First-principles data

compound	space group	case	functional	remark	energy of substitution [eV]
Al2Co4NbTi	#115	point defect Ta_{Ti}, site fraction 1/4	r2SCAN+rVV10+SOC	-	0.64
ZnCuPt2	#123	point defect Li_{Cu}, site fraction 1/8	PBEsol	-	-0.77
GaTi2N MAX phase	-	point defect Bi_{Ti}, site fraction 1/16	PBEsol	-	5.43
Ca4Bi2O	I4/mmm	Se substituting for Bi, 1 in 10	BEEF-vdW	doubtful: it includes the strain energy of another functional's geometry	-0.86
RbCl	R3m	Se substituting for Cl (site 2 of 2), 1 in 14	r2SCAN	-	3.33
Ga3InPAs3	#156	point defect Te_{P}, site fraction 1/4	r2SCAN	doubtful	0.77
Cu3AsS4	P-43m	Te substituting for S, 1 in 16	PET-OMAD-S (machine-learned potential)	-	0.73
MoN	#156	point defect Br_{N}, site fraction 1/18	WC	doubtful: it includes the strain energy of another functional's geometry	6.29
CoTeS	-	P substituting for S in a sheet, 1 in 12	r2SCAN	doubtful	0.66
hexagonal-diamond Ge	#194	point defect Co_{Ge}, site fraction 1/48	HSE06	doubtful	2.39
SrTa4O11	P6322	C substituting for O (site 3 of 3), 1 in 22	r2SCAN+D3(BJ)-ATM	-	8.63
spinel Ga2ZnO4	#227	point defect W_{Zn}, site fraction 1/4	HSE06	doubtful: it includes the strain energy of another functional's geometry	6.23